DFT results

* amorphous In-Ga-Zn oxide (In:Ga:Zn = 5:1:3), In atom (neighbours O at 2.12, 2.14, 2.19, 2.21, 2.23 and 2.24 Å; nearest metal Zn at 2.91 Å; 3.86 Å from the defect) at interstitial H (charge 0; as H on metal; nearest metals Zn at 1.7 Å, In at 2.2 Å, Zn at 2.6 Å, Ga at 3.0 Å and Ga at 3.2 Å): DFT (r2SCAN) (remark: a learned potential made the glass; the structure isn't a minimum in HSE06; this method's Ga and In couplings were 30 to 70% too small in two measured radicals; the isotropic part lacks core polarization; this form is never the stable one in HSE06) ¹¹⁵In isotropic hyperfine coupling constant -29.1 MHz, principal value of A(¹¹⁵In) with the smallest magnitude -28.6 MHz, principal value of A(¹¹⁵In) with the second-largest magnitude -29.0 MHz, ¹¹⁵In HFCC (largest-magnitude principal component) -29.5 MHz
* amorphous ternary oxide containing indium and zinc in a mole ratio of 2 to 1, metal with the most spin at an O vacancy (charge +1): DFT (r2SCAN) (remark: not checked against measurements; a learned potential made the glass; this method's Ga and In couplings were 30 to 70% too small in two measured radicals; the isotropic part lacks core polarization; such forms are almost never the stable ones; most sites may ionize in a larger cell; some sites aren't minima in HSE06) isotropic ¹¹⁵In hyperfine coupling (mean over 11 sites where that is In) 3344 MHz, ¹¹⁵In contact hyperfine constant (min over sites where that atom is In, N = 11) 1983 MHz, A_iso(¹¹⁵In) (max. of 11 sites where that metal is In) 4116 MHz, scatter (1σ) of the isotropic ¹¹⁵In hyperfine coupling (over 11 sites where that is In) 794 MHz, isotropic ¹¹⁵In hyperfine coupling (mean over the 4 sites where it's bonded to 3 O) 3825 MHz, isotropic ¹¹⁵In hyperfine coupling (mean over the 7 sites where it's bonded to 4 O) 3070 MHz
* InGaZnO4 in the amorphous state, In atom (neighbours O at 2.08, 2.11, 2.12, 2.19 and 2.27 Å; nearest metal Ga at 2.93 Å; 5.14 Å from the defect) at an O vacancy (charge +1; the missing O was bonded to 1 In, 2 Ga and 1 Zn; nearest metals Ga at 2.0 Å, In at 2.4 Å, Ga at 2.5 Å, Ga at 2.8 Å and Zn at 2.9 Å): DFT (r2SCAN) (remark: not checked against measurements; a learned potential made the glass; it may ionize in a larger cell; this method's Ga and In couplings were 30 to 70% too small in two measured radicals; the isotropic part lacks core polarization; this form is never the stable one in HSE06) ¹¹⁵In isotropic hyperfine coupling constant 140 MHz, principal value of A(¹¹⁵In) with the smallest magnitude 136 MHz, principal value of A(¹¹⁵In) with the second-largest magnitude 136 MHz, ¹¹⁵In HFCC (largest-magnitude principal component) 148 MHz
* a-In–Ga–Zn–O with cation ratio In:Ga:Zn = 4:1:1, In atom (neighbours O at 2.17, 2.19, 2.19, 2.27, 2.29 and 2.33 Å; nearest metal Zn at 2.89 Å; 4.27 Å from the defect) at an O vacancy (charge +1; the missing O was bonded to 3 In; nearest metals In at 1.8 Å, In at 2.3 Å, In at 2.7 Å, In at 3.8 Å and In at 3.9 Å): HSE06 on r²SCAN geometries (remark: not checked against measurements; a learned potential made the glass; it may ionize in a larger cell; this method's Ga and In couplings were 30 to 70% too small in two measured radicals; the isotropic part lacks core polarization; this form is never the stable one in HSE06) ¹¹⁵In isotropic hyperfine coupling constant 255 MHz, principal value of A(¹¹⁵In) with the smallest magnitude 253 MHz, principal value of A(¹¹⁵In) with the second-largest magnitude 253 MHz, ¹¹⁵In HFCC (largest-magnitude principal component) 259 MHz
* amorphous ternary oxide containing indium and gallium in a mole ratio of 1 to 5, In atom (neighbours O at 2.05, 2.12, 2.14, 2.19, 2.42 and 2.52 Å; nearest metal Ga at 2.95 Å; 4.65 Å from the defect) at an O vacancy (charge +1; the missing O was bonded to 3 Ga; nearest metals Ga at 1.7 Å, Ga at 1.8 Å, Ga at 2.3 Å, Ga at 2.7 Å and Ga at 3.4 Å): DFT (r2SCAN) (remark: not checked against measurements; a learned potential made the glass; the structure isn't a minimum in HSE06; this method's Ga and In couplings were 30 to 70% too small in two measured radicals; the isotropic part lacks core polarization; this form is never the stable one in HSE06) ¹¹⁵In isotropic hyperfine coupling constant 48.5 MHz, principal value of A(¹¹⁵In) with the smallest magnitude 44.5 MHz, principal value of A(¹¹⁵In) with the second-largest magnitude 45.5 MHz, ¹¹⁵In HFCC (largest-magnitude principal component) 55.7 MHz
* amorphous ternary oxide containing indium and gallium in a mole ratio of 1 to 2, In atom (neighbours O at 2.08, 2.10, 2.13 and 2.20 Å; nearest metal Ga at 3.16 Å; 2.15 Å from the defect) at an O vacancy (charge +1; the missing O was bonded to 1 In and 2 Ga; nearest metals Ga at 1.7 Å, In at 2.1 Å, Ga at 2.5 Å, In at 3.1 Å and Ga at 3.6 Å): HSE06 on r²SCAN geometries (remark: not checked against measurements; a learned potential made the glass; this method's Ga and In couplings were 30 to 70% too small in two measured radicals; the isotropic part lacks core polarization; this form is never the stable one in HSE06) ¹¹⁵In isotropic hyperfine coupling constant 1467 MHz, principal value of A(¹¹⁵In) with the smallest magnitude 1411 MHz, principal value of A(¹¹⁵In) with the second-largest magnitude 1413 MHz, ¹¹⁵In HFCC (largest-magnitude principal component) 1578 MHz
* amorphous In-Ga-Zn oxide (In:Ga:Zn = 3:1:1), In atom (neighbours O at 2.20, 2.22, 2.26, 2.28, 2.29, 2.30 and 2.50 Å; nearest metal In at 3.10 Å; 4.39 Å from the defect) at an O vacancy (charge +1; the missing O was bonded to 3 In; nearest metals In at 2.0 Å, In at 2.1 Å, In at 2.3 Å, In at 3.3 Å and Ga at 3.6 Å): HSE06 on r²SCAN geometries (remark: not checked against measurements; a learned potential made the glass; it may ionize in a larger cell; this method's Ga and In couplings were 30 to 70% too small in two measured radicals; the isotropic part lacks core polarization; this form is never the stable one in HSE06) ¹¹⁵In isotropic hyperfine coupling constant 181 MHz, principal value of A(¹¹⁵In) with the smallest magnitude 180 MHz, principal value of A(¹¹⁵In) with the second-largest magnitude 181 MHz, ¹¹⁵In HFCC (largest-magnitude principal component) 183 MHz
* a-In–Ga–Zn–O with cation ratio In:Ga:Zn = 3:1:2, In atom (neighbours O at 2.07, 2.10, 2.11, 2.21 and 2.41 Å; nearest metal Zn at 3.01 Å; 2.28 Å from the defect) at an O vacancy (charge +1; the missing O was bonded to 4 In; nearest metals In at 1.9 Å, In at 2.2 Å, In at 2.3 Å, In at 2.4 Å and Ga at 3.4 Å): LAK on r²SCAN geometries (remark: not checked against measurements; a learned potential made the glass; it may ionize in a larger cell; the isotropic part lacks core polarization) ¹¹⁵In isotropic hyperfine coupling constant 63.0 MHz, principal value of A(¹¹⁵In) with the smallest magnitude 58.0 MHz, principal value of A(¹¹⁵In) with the second-largest magnitude 58.0 MHz, ¹¹⁵In HFCC (largest-magnitude principal component) 74.0 MHz